Simulation summary

- bare Rh(111), Cl atom (bonded to Al) of intact adsorbed AlCl3, coverage 1.01 per nm²: PBEsol ΔSCF on r2SCAN+rVV10 geometries (remark: not checked against measurements; at best metastable, as a reacted form is lower) Cl 2p3/2 core-level shift (CLS) from Cl bound to Al in gas-phase AlCl3 after conversion to the vacuum scale by adding the adsorbate-free surface's work function -3.07 eV
- first transition state in the aqueous cleavage of the Si-N bond of Si(NH2)2(OH)-NHSiH3 (a cluster model of silicon nitride) by water (helped by ethylenediamine), 3 further explicit waters, etchant at 1 mol/L, associative path; at this point: Si-O forms and H transfer: ωB97M-V/SMD//B3LYP-D4 Wiberg index of the scissile Si–N bond to the leaving group 0.73, intrinsic atomic orbital (IAO) charge on the Si center 1.74 e, IAO atomic charge on the departing N atom -1.18 e, Wiberg bond index (WBI) for the incipient Si–O bond 0.36